DFT results

- Mg4ZnCd3S8 in P1: PBEsol directionally averaged hole effective mass (harmonic mean) 0.650 m₀, excess enthalpy over a mechanical mixture of Cm MgCdS₂ and Cm MgZnS₂ 1.645 meV/atom
- Sr-Ca-Sn compound SrCaSn in #216: SCAN (remark: doubtful) directionally averaged hole effective mass (harmonic mean) 0.564 m₀
- Pb₆Te₃SeBr₄ in #1: LDA (remark: doubtful) directionally averaged hole effective mass (harmonic mean) 0.455 m₀
- Zn5HgSe4Te2 in P31m: r2SCAN directionally averaged hole effective mass (harmonic mean) 0.261 m₀, excess enthalpy over a mechanical mixture of P31m Hg₃Se₂Te and P31m Zn₃Se₂Te 2.636 meV/atom
- Bi₂Se₂Te in #160: LDA directionally averaged hole effective mass (harmonic mean) 0.548 m₀
- Y₂CS in #194: r2SCAN directionally averaged hole effective mass (harmonic mean) 0.394 m₀
- ordered GaTe₀.₅S₀.₅ in #186: SCAN+rVV10 directionally averaged hole effective mass (harmonic mean) 0.284 m₀
- ordered Cs₀.₂₅Rb₀.₇₅Se₃ in #1: r2SCAN directionally averaged hole effective mass (harmonic mean) 1.746 m₀, excess enthalpy over a mechanical mixture of P-1 CsSe₃ and P-1 RbSe₃ 2.178 meV/atom
- K₂HgGeSe₄ in #121: r2SCAN (remark: doubtful) directionally averaged hole effective mass (harmonic mean) 1.122 m₀
- LaH2I in R-3m, sheet, 1 layer: optB88-vdW directionally averaged hole effective mass (harmonic mean) 0.409 m₀
- Pb₃CdSSe₃ in #44, atomically thin sheet, number of layers: 2: r²SCAN+rVV10 directionally averaged hole effective mass (harmonic mean) 0.218 m₀
- Ba₂Ag₂Cu₂Se₃S in #8: r²SCAN+SOC directionally averaged hole effective mass (harmonic mean) 0.624 m₀
- GaAl₂AsSb₂ in #8: rSCAN directionally averaged hole effective mass (harmonic mean) 0.179 m₀
- CdZn₄SeTe₄ in #44: r2SCAN directionally averaged hole effective mass (harmonic mean) 0.254 m₀
- Bi₂O₂ClBr in #99, atomically thin sheet, 1L: r²SCAN+rVV10 (remark: doubtful) directionally averaged hole effective mass (harmonic mean) 1.075 m₀
- Cs2RbI3Br6 in C2/m: HSE06 (remark: doubtful) directionally averaged hole effective mass (harmonic mean) 1.559 m₀
- ordered CdSe₀.₅Te₀.₅ in #122: mBJ directionally averaged hole effective mass (harmonic mean) 0.395 m₀
- BaMg₂PNO₈ in #143: PBEsol (remark: doubtful) directionally averaged hole effective mass (harmonic mean) 4.327 m₀
- CoTeBr in #160: PBEsol directionally averaged hole effective mass (harmonic mean) 3.272 m₀
- barium strontium gallium fluoride BaSrGa₂F₁₀ in #5: PBEsol (remark: doubtful) directionally averaged hole effective mass (harmonic mean) 8.817 m₀
- ordered K₁.₇₅Na₀.₂₅O in #44: LMBJ (remark: doubtful) directionally averaged hole effective mass (harmonic mean) 4.746 m₀
- magnesium zinc tungsten nitride MgZn₂WN₄ in #121: N12 (remark: doubtful) directionally averaged hole effective mass (harmonic mean) 0.935 m₀
- LuSbI₆ in #5: SCAN+rVV10 directionally averaged hole effective mass (harmonic mean) 1.162 m₀
- HfZrS₃Se in #12, atomically thin sheet, 1L: rVV10 directionally averaged hole effective mass (harmonic mean) 0.232 m₀